## wurtzite zinc(II) oxide, Rh_Zn, charge state 0, 3 unpaired spins, defect concentration 1e20 cm⁻³, at 300 K in the relaxation time approximation
r2SCAN + T-matrix and Boltzmann transport results
remark: this method missed its lab check; leaves out scattering by the defect's spin or reorientation
frequency below which phonons carry 50% of the heat: 2.6 THz
phonon mean free path Λ corresponding to a normalized cumulative thermal conductivity of 50%: 47 nm

## 3C-SiC (F-43m), Cr on C's site, charge +2, 2 unpaired electrons, Cr relaxed off the site, like an interstitial beside a vacancy, no free-carrier scattering, 1e20 defects/cm³, 300 K, relaxation-time approximation
HSE06 (partly with r2SCAN force constants) + T-matrix and Boltzmann transport results
remark: the same calculation in r2SCAN missed its lab check on dopants that give free carriers; the defect's scattering is probably a little low; leaves out scattering by the defect's spin or reorientation; may not be converged in the phonon mesh; from a small supercell, whose images affect the defect strongly; the force constants are rough
frequency below which phonons carry 50% of the heat: 1.9 THz
phonon mean free path Λ corresponding to a normalized cumulative thermal conductivity of 50%: 3300 nm